Computed values

1. zinc-blende gallium monoarsenide, tellurium substitutional on arsenic, net charge +1 e: r2SCAN meta-GGA (remark: such values missed their lab check; one k-point can split like atoms by about 0.3 eV) initial-state contribution to the As 3d XPS binding-energy shift from the pristine crystal, averaged over 2 atoms 4.0 Å from the defect centre 0.27 eV, initial-state contribution to the As 3d XPS binding-energy shift from the pristine crystal, averaged over 9 atoms 4.1 Å from the defect centre 0.27 eV